Simulation summary

[r2SCAN+rVV10//rev-vdW-DF2] elementary step CH2* + O* → CH* + OH* on Mo(111) (remark: not checked against measurements): reaction energy with each species adsorbed separately = 0.08 eV
[ωB97M-V//r2SCAN+rVV10 with a CCSD(T) cluster correction] Cl-covered Si(001)-2×1, reaction GeH2(g) + Cl* → GeH2Cl* (insertion in a surface bond) at a surface Ge atom next to Ge, 2.36 nm² cell (remark: not checked against measurements): reactant adsorption energy (negative if bound) = -0.44 eV, ΔE_rxn from the separated reactants to the product = -2.23 eV
[harmonic transition-state theory on RPBE//rev-vdW-DF2] reaction Al(CH3CH(CH2)CH3)2* → Al(CH3CH(CH2)CH3)* + CH3CH(CH2)CH3* on Al-terminated Al3Ti(110) (remark: no saddle was found on the path): log10 of the forward rate constant in s⁻¹ at 200 °C = 10.4, log10 of the forward rate constant in s⁻¹ at 300 °C = 10.8, log10 of the forward rate constant in s⁻¹ at 400 °C = 11.2, log10 k_b (s⁻¹ per site, unit coverages) at 300 °C = 9.7
[LAK] SrSnP (P4/nmm), r2SCAN structure (remark: without dispersion, so weakly bound layers or chains may lie too far apart): specific Sharvin conductance, (001) plane = 0.134 ×10¹⁵ S/m², specific Sharvin conductance, (100) plane = 0.350 ×10¹⁵ S/m², specific Sharvin conductance, (110) plane = 0.325 ×10¹⁵ S/m², specific Sharvin conductance, (101) plane = 0.320 ×10¹⁵ S/m², specific Sharvin conductance, (111) plane = 0.311 ×10¹⁵ S/m²
[HSE06 on r2SCAN geometries] a-In-Ga-O (cation ratio In:Ga = 3:1), In atom (bonded to 5 O at 2.05 to 2.24 Å) (the lower in coupling of 2 such), defect-free, quenched sample 3 (remark: such values missed their lab check, which had only other elements; a learned potential made the glass): nuclear quadrupole interaction constant C_Q(¹¹⁵In) = 102 MHz
[ωB97X-D3(BJ)] gaseous GaEtCl2⁻, doublet, anion of: dichloro(ethyl)gallium: center–ligand internuclear distance R(Ga–C) = 2.021 Å, center–ligand internuclear distance R(Ga–Cl) = 2.290 Å, C–Ga–Cl interatomic angle = 106 deg, Cl–Ga–Cl interatomic angle = 105 deg
[rev-vdW-DF2] atomic H adsorbed on Si-terminated C49-TiSi2(021) (axes a < c < b): d_min(H–Si), adsorbate H to surface Si = 1.56 Å
[HSE06 on r2SCAN+rVV10 geometries] 180° domain wall parallel to (10-10) in MgTe (wurtzite, P6_3mc), the zigzag inversion boundary IDB*, at -3% biaxial strain across the polar axis (remark: not checked against measurements; small changes of the gap are unreliable): calculated band gap (of a single domain, on the supercell's k-mesh) = 3.27 eV, calculated band gap (with the walls, on the supercell's k-mesh) = 3.29 eV, valence band edge relative to the single-domain value = 0.01 eV, CBO relative to a single domain = 0.03 eV
[DFT-HSE06] an O vacancy near the interface of Al2O3 on 4H-SiC(0001), 5.4 Å into the amorphous Al2O3 from interface 1, the Si face, (0001), of 4H-SiC against Al2O3, at a site bonded to 3 Al (remark: one site in one model; one charge is only metastable; this method missed its lab check): (+1/0) charge transition level above the VBM of 4H-SiC = -0.13 eV, +1/0 ionization level below the CBM of 4H-SiC = 3.26 eV, Fermi level above the amorphous Al2O3 VBM at which charge states +1 and 0 have equal formation energy = 1.98 eV, E_CBM(a-Al2O3) − ε(+1/0) = 3.46 eV
[harmonic transition-state theory on rev-vdW-DF2] the reaction NbBr5* + SiCl3* → NbBr4* + SiBrCl3* on Si-terminated NbSi2(10-12) (remark: this method missed its lab check on barriers; further bonds break past the saddle): log10 k_fwd (s⁻¹ per site, unit coverages) at 200 °C = 1.1, log10 k_fwd (s⁻¹ per site, unit coverages) at 300 °C = 3.1, log10 k_fwd (s⁻¹ per site, unit coverages) at 400 °C = 4.5, log10 k_b (s⁻¹ per site, unit coverages) at 300 °C = 5.8
[r2SCAN ΔSCF on r2SCAN+rVV10 geometries] Si(100)-(2×1) with two F atoms per dimer, one at each end, surface Si atom (bonded to F and 3 Si, and to N of the adsorbate; 1.3 Å below the adsorbate-free surface's top heavy atom) beside intact adsorbed HNMe2, coverage 0.85 per nm²: Si 2p3/2 core-level binding energy (CLBE, from the surface's pre-adsorption vacuum level, aligned to one measured peak) = 106.89 eV, Si 2p3/2 BE shift from the substrate signal = 1.35 eV, Si 2p3/2 XPS shift due to initial-state effects, measured from the substrate's own peak = 0.97 eV, final-state contribution to the Si 2p3/2 core-level shift relative to the substrate peak = 0.38 eV
[DFT-r2SCAN] CoSi2 (Fm-3m), fluorite-type structure, in shear on (111) along [-1-12], other stresses relaxed (remark: past the first instability in r2SCAN): min. Si-Si distance at max. stress (neighbors defined at zero strain) = 2.47 Å, length of the longest original Si–Si bond at the stress maximum = 3.74 Å, min. Co-Si distance at max. stress (neighbors defined at zero strain) = 2.28 Å, longest Co-Si distance at maximum stress among pairs that are neighbours in the undeformed lattice = 2.52 Å
[DFT-r2SCAN] a-In–Ga–Zn–O with cation ratio In:Ga:Zn = 1:3:2, O atom (of a hydroxyl; neighbours Ga at 1.91 Å (which has 4 O), Zn at 2.02 Å (4 O), In at 2.53 Å (5 O); H at 0.975 Å; 0.98 Å from the defect) at interstitial H (charge +1; as a hydroxyl; nearest metals Ga at 2.4 Å, Zn at 2.5 Å, Ga at 2.9 Å, In at 3.0 Å and In at 3.0 Å) (remark: such values missed their lab check; a learned potential made the glass; the sign means little, as η is near 1): C_Q(¹⁷O) = 6.02 MHz, EFG tensor asymmetry = 0.94
[r2SCAN-D4//PBE0-D3(BJ)] gas-phase reaction YCl2(OMe) → YCl2 + OMe (remark: not checked against measurements): BDE_298 = 468.4 kJ mol⁻¹
[r2SCAN+rVV10] non-crystalline InGaZnO4 with 6.9 surface OH groups per square nanometer, reaction [C4H9S]* + HfCl4 → Cl* + [C4H9S]HfCl3 at a full inhibitor layer of butanethiol (bound by BuSH + OH* → C4H9S* + H2O; 5.2 per nm²), less one molecule per cell,, 1.16 nm² cell (remark: not checked against measurements; one patch of a glass that a learned potential made; the slab has a lower form): overall reaction energy, separated reactants to separated products = 0.57 eV
[harmonic transition-state theory on optB88-vdW//rev-vdW-DF2] SiI2 transfer from adsorbed cyclo[C(CH2CH3)(SiI2)CHCHCHCH] to the Si-terminated IrSi(011) surface (axes b < a < c) to leave adsorbed EtCp (remark: the same calculation in rev-vdW-DF2 missed its lab check on barriers; a lower path, on which other bonds change too, may exist): log10 of the forward rate constant in s⁻¹ at 200 °C = 3.6, log10 of the forward rate constant in s⁻¹ at 300 °C = 5.4, log10 of the forward rate constant in s⁻¹ at 400 °C = 6.7, log10 k_b (s⁻¹ per site, unit coverages) at 300 °C = 4.7
[r2SCAN + a Boltzmann size-effect model] B20 RhSi (P213), (110) top surface, current along [001], single crystal with fully diffuse surfaces (remark: not checked against measurements; its bulk resistivity comes from a calculation that missed its lab check; leaves out conduction by topological surface states): thin-film resistivity at 295 K and 5 nm thickness = 137 μΩ-cm, thin-film resistivity at 295 K and 10 nm thickness = 105 μΩ-cm, thin-film resistivity at 295 K and 20 nm thickness = 85.8 μΩ-cm
[optB88-vdW//rev-vdW-DF2] the reaction cyclo[C(CH2CH)CH(O)CHCHCHCH]* + O* → cyclo[C(CHCH)CH(O)CHCHCHCH]* + OH* on Ru(10-11) (remark: not checked against measurements): reaction energy with each species adsorbed separately = 0.09 eV
[ωB97X-D3(BJ)] gas-phase abstraction Ru(Me-amd)2(CO)2 + H → Ru(CH3NC(CH2)NCH3)(Me-amd)(CO)2 + H2, Me-amd: N,N'-dimethylacetamidinate: length of the first reactant's carbon–hydrogen bond undergoing reaction = 1.10 Å, Mayer bond index for the C-H bond that reacts in the first reactant = 0.95, Hirshfeld charge of Ru in the first reactant = 0.42 e, Hirshfeld (stockholder) charge on the carbon atom at the site of reaction in the first reactant = -0.10 e
[DFT-PBEsol] rutile-type TiO2, (110) film at +1% biaxial strain, space group Imma, the ideal rutile cell's axes a ≤ b, single domain at 0 K and fixed strain (remark: the same calculation in r2SCAN+rVV10 missed its lab check; undoped rutile TiO2 comes out much too soft): cross-plane relative permittivity ε_r from the D–E chord between ±1 MV/cm = 175, out-of-plane induced polarization at 1 MV/cm = 15.39 μC cm⁻², energy-storage density W at 1 MV/cm normal to the film = 6.82 J/cm³
[r2SCAN+rVV10] substrate-free ZrO2 film with a thickness of 4 cation layers, cut parallel to the (101) plane of the polar Pca21 crystal, polar axis c, 1×2 cell, with 1 × (O²⁻ added on the positive face and O²⁻ taken off on the negative face) per 74 Å² cell (remark: not checked against measurements; it may have no barrier to the lower form; only metastable): mean cation q_Bader (cation layer 1 from the +P face) = 2.57 e, mean cation q_Bader (cation layer 2 from the +P face) = 2.65 e, mean cation q_Bader (cation layer 3 from the +P face) = 2.67 e, mean cation q_Bader (cation layer 4 from the +P face) = 2.60 e
[DFT-HSE06] amorphous HfO2/amorphous In2O3 heterostructure, Hf atom (bonded to 7 O at 2.10 to 2.23 Å; 6.0 Å into the amorphous HfO2 from the interface) in a stack (remark: one small model of the interface): IAO partial charge on Hf in the ground state = 1.54 e
[DFT-PBEsol] O-deficient monoclinic HfO2 (P21/c) with 4.69% of O sites vacant and uncompensated, stress-free, Hf32O61 cell (remark: not checked against measurements): mean static dielectric constant at fixed strain = 18.7, tr(ε_∞)/3 = 5.69, lowest principal low-frequency permittivity at constant strain, electronic plus ionic = 15.2, middle eigenvalue of the static dielectric tensor at fixed strain = 19.4, largest principal static dielectric constant at fixed strain = 21.6
[PBE0-D3(BJ)//ωB97X-D3(BJ)] dissociative electron attachment to gas-phase MnBr(CO)5 yielding Br⁻ and Mn(CO)5 (remark: not checked against measurements): thermodynamic energy threshold E_thr at 0 K = -0.60 eV
[DFT-r2SCAN] P substituting for Al at the metastable form of the coincidence interface of IrAl(110) with O-terminated α-quartz SiO2(0001), substituting for Al 0.6 Å from the interface plane, one solute atom per 1.27 nm², matched at 10:6 surface cells, rotated by 0°, SiO2 strained by 1.4% and -0.6% (remark: not checked against measurements; an idealized interface, with no sites tried inside the SiO2; the partner has distorted; the clean interface may be only metastable; the host has moments that may be an artifact): solute binding energy relative to a substitutional site in bulk IrAl, negative if bound = -2.20 eV
[transition-state theory on optB88-vdW//r2SCAN+rVV10] non-crystalline SiO2 with 4.1 surface OH groups per square nanometer, HfCl4 adsorbed on a full inhibitor layer of HCOOH (bound by HCOOH + OH* → CHO2* + H2O; 4.1 per nm²), 1.45 nm² cell (remark: not checked against measurements; one patch of a glass that a learned potential made; the slab has a lower form; with estimated vibrations): Arrhenius activation energy of molecular desorption at 250 °C = 1.27 eV, log10(k_des/s⁻¹) for molecular desorption at 150 °C = 2.8, log10(k_des/s⁻¹) for molecular desorption at 250 °C = 5.7, log10(k_des/s⁻¹) for molecular desorption at 350 °C = 7.7
[DFT-r2SCAN] B2 ScAl (remark: not checked against measurements): (ħω_p)² = 13.4 eV²
[RPBE] single Mo adatom on Cu(100) with both in-plane lattice constants reduced by 3% (remark: the same calculation in r2SCAN+rVV10 missed its lab check on metal adatoms): E_ads (vs. isolated atom, negative = bound) = -2.187 eV
[transition-state theory on ωB97M-V//r2SCAN+rVV10] otherwise H-covered 4H-SiC(0001) with bilayer steps, reaction SiH2(g) + CH3* → CH2(SiH3)* (insertion in a surface bond) at a surface C atom at a step's edge, a neighbouring C bears H, 2.62 nm² cell (remark: not checked against measurements): log10 of the rate constant in s⁻¹ from the adsorbed state at 1100 °C = 7.5, log10 of the rate constant in s⁻¹ from the adsorbed state at 1350 °C = 8.3, log10 of the rate constant in s⁻¹ from the adsorbed state at 1600 °C = 8.8
[HSE06 ΔSCF on r2SCAN+rVV10 geometries] fluorinated α-Al2O3(0001) surface with 15.3 bridging F atoms per nm², O atom (bonded to F and 2 Al of the surface) of reacted atomic O (turned into FO (with F from the slab, on Al)), coverage 0.73 per nm² (remark: its lab check passed, but had no case like this; other products may be lower; less sure, as electrons probably drifted into a level that the hole pulls down): O 1s core-level binding energy (CLBE, from the surface's pre-adsorption vacuum level, aligned to one measured peak) = 540.79 eV, O 1s BE shift from the substrate signal = 2.53 eV
[HSE06 on r2SCAN geometries] a-In–Ga–Zn–O with cation ratio In:Ga:Zn = 2:1:1, O atom (neighbours Ga at 1.93 Å (which has 5 O), Zn at 1.98 Å (4 O), In at 2.25 Å (5 O), In at 2.37 Å (5 O); 2.55 Å from the defect) at an O vacancy (charge 0; the missing O was bonded to 1 In, 1 Ga and 1 Zn; nearest metals Ga at 1.4 Å, In at 1.8 Å, Zn at 2.0 Å, In at 3.6 Å and In at 3.8 Å) (remark: such values missed their lab check; a learned potential made the glass; the sign means little, as η is near 1): C_Q(¹⁷O) = -3.57 MHz, EFG tensor asymmetry = 0.93
[HSE06-D3(BJ)] β-Si3N4(0001) covered with NH2 (6.0 nm⁻²) and NH (6.0 nm⁻²), band of the umbrella of CH3 bonded to Si (2 modes per cell) at the reacting site after the step N-H* + SiMe3Cl → N-SiMe2Cl* + CH4, 1.5 nm² cell (remark: such values missed their lab check in r2SCAN+rVV10; the product may have lower forms): intensity-weighted centroid of the harmonic frequencies = 1272 1/cm